Simulation summary

SG4 predicts that a (11$\bar{2}$0)-oriented Al$_2$IrMg$_4$Pt surface [P$\bar{6}$m2, no. 187] (film thickness 4.3 Å) has a work function of 3.70 eV. DFT-PBEsol gives neutral interstitial Ba ($\mathrm{Ba_{i}}$) in B$_2$BaIrRh [I$\bar{4}$m2, no. 119] (25-atom supercell, elemental reference states) an energy of formation of 3.66 eV. BEEF-vdW gives a neutral missing O atom (VO) (site 5 of 10) in HfO$_5$W [Pm, no. 6] (28-atom supercell, elemental reference states) (remark: doubtful: it includes the strain energy of another functional's geometry) an energy of formation of 3.79 eV. DFT-r2SCAN gives Ga$_{12}$Hf$_{12}$NiPd$_{11}$ [P3, no. 143] a lattice parameter a of 7.130 Å and a length of lattice vector c of 13.81 Å.